First-principles data

1. Cs2CaZn2Se3S (No. 8), lattice parameters set to Cs2SrZn2Se3S values: hybrid DFT (HSE06) lowest zone-centre optic mode frequency (negative when imaginary) 38.60 cm⁻¹